Calculated properties

I₂TeZr₂ [P6̄2c, #190], scheme: MBD-FI, parts: layers by HSE06+TS → HSE06+TS exfoliation energy 25.0 meV/Å^2